Relaxed structures from a DFT study of these cases:
- Pd in place of one Cu atom 1.0 Å below the Al-terminated θ-CuAl2(001) surface
- Pd in place of one Cu atom 3.5 Å below the Al-terminated θ-CuAl2(001) surface

They can include metastable forms, forms that only their symmetry keeps from distorting, and reference structures, such as a clean host or a free molecule. Many lattices were held, and may come from another functional. Learned potentials proposed many of the starting structures, and made any amorphous part.

A slab (48 Al, 19 Cu and 1 Pd atoms), relaxed in rev-vdW-DF2 with the first 24 atoms held:
68
Lattice="8.5418 0 0 0 8.5418 0 0 0 25.7" pbc="T T F"
Al 2.135 0.783 5.5
Al 5.054 2.135 5.5
Al 7.758 2.135 5.5
Al 2.135 3.488 5.5
Al 6.406 5.054 5.5
Al 0.783 6.406 5.5
Al 3.488 6.406 5.5
Al 6.406 7.758 5.5
Cu 0 0 6.717
Cu 4.271 0 6.717
Cu 0 4.271 6.717
Cu 4.271 4.271 6.717
Al 6.406 0.783 7.934
Al 0.783 2.135 7.934
Al 3.488 2.135 7.934
Al 6.406 3.488 7.934
Al 2.135 5.054 7.934
Al 5.054 6.406 7.934
Al 7.758 6.406 7.934
Al 2.135 7.758 7.934
Cu 0 0 9.15
Cu 4.271 0 9.15
Cu 0 4.271 9.15
Cu 4.271 4.271 9.15
Al 2.13 0.783 10.353
Al 5.054 2.141 10.353
Al 7.768 2.135 10.366
Al 2.135 3.497 10.365
Al 6.407 5.044 10.366
Al 0.774 6.406 10.365
Al 3.488 6.4 10.353
Al 6.412 7.758 10.353
Cu 4.272 8.541 11.54
Cu 0.001 0 11.566
Cu 0 4.27 11.569
Cu 4.271 4.27 11.566
Al 6.413 0.78 12.742
Al 3.491 2.139 12.743
Al 5.053 6.399 12.743
Al 2.131 7.759 12.742
Al 0.77 2.135 12.777
Al 6.406 3.501 12.777
Al 2.136 5.038 12.778
Al 7.775 6.406 12.778
Cu 4.272 8.54 13.934
Cu 0 -0.001 14.002
Cu 0 4.27 13.994
Cu 4.271 4.269 14.003
Al 2.144 0.795 15.118
Al 5.069 2.125 15.119
Al 3.474 6.413 15.119
Al 6.399 7.742 15.119
Al 7.768 2.127 15.197
Al 2.143 3.495 15.198
Al 6.398 5.043 15.197
Al 0.774 6.414 15.197
Cu 4.271 8.54 16.373
Cu -0.001 0 16.492
Cu 4.27 4.27 16.493
Pd 0 4.271 16.604
Al 6.368 0.692 17.484
Al 0.943 2.089 17.474
Al 3.576 2.096 17.483
Al 6.36 3.326 17.474
Al 2.181 5.217 17.474
Al 4.964 6.443 17.484
Al 7.597 6.452 17.474
Al 2.172 7.851 17.486

A slab (48 Al, 19 Cu and 1 Pd atoms), relaxed in rev-vdW-DF2 with the first 24 atoms held:
68
Lattice="8.5418 0 0 0 8.5418 0 0 0 25.7" pbc="T T F"
Al 2.135 0.783 5.5
Al 5.054 2.135 5.5
Al 7.758 2.135 5.5
Al 2.135 3.488 5.5
Al 6.406 5.054 5.5
Al 0.783 6.406 5.5
Al 3.488 6.406 5.5
Al 6.406 7.758 5.5
Cu 0 0 6.717
Cu 4.271 0 6.717
Cu 0 4.271 6.717
Cu 4.271 4.271 6.717
Al 6.406 0.783 7.934
Al 0.783 2.135 7.934
Al 3.488 2.135 7.934
Al 6.406 3.488 7.934
Al 2.135 5.054 7.934
Al 5.054 6.406 7.934
Al 7.758 6.406 7.934
Al 2.135 7.758 7.934
Cu 0 0 9.15
Cu 4.271 0 9.15
Cu 0 4.271 9.15
Cu 4.271 4.271 9.15
Al 2.142 0.784 10.363
Al 5.047 2.131 10.366
Al 7.759 2.141 10.364
Al 2.131 3.496 10.366
Al 6.412 5.046 10.367
Al 0.783 6.401 10.364
Al 3.496 6.411 10.367
Al 6.401 7.759 10.364
Cu 0.001 0 11.52
Cu 4.272 0 11.569
Cu 0.001 4.271 11.57
Cu 4.272 4.271 11.557
Al 6.405 0.771 12.766
Al 0.771 2.139 12.766
Al 3.486 2.128 12.752
Al 6.415 3.486 12.752
Al 2.13 5.056 12.753
Al 5.057 6.413 12.753
Al 7.773 6.404 12.766
Al 2.14 7.771 12.765
Cu 4.273 -0.001 14.002
Cu 0.002 4.271 14.003
Cu 4.273 4.27 13.956
Pd 0.003 0 14.057
Al 5.067 2.137 15.143
Al 2.14 3.476 15.144
Al 6.406 5.063 15.144
Al 3.479 6.404 15.144
Al 2.157 0.777 15.232
Al 7.767 2.153 15.232
Al 0.779 6.388 15.232
Al 6.391 7.763 15.231
Cu 4.272 4.27 16.399
Cu 0.002 4.27 16.498
Cu 4.274 8.541 16.498
Cu 0.003 0 16.678
Al 6.372 0.928 17.471
Al 0.93 2.172 17.473
Al 3.559 2.163 17.494
Al 6.379 3.556 17.494
Al 2.166 4.987 17.493
Al 4.989 6.377 17.494
Al 7.617 6.369 17.473
Al 2.175 7.615 17.473
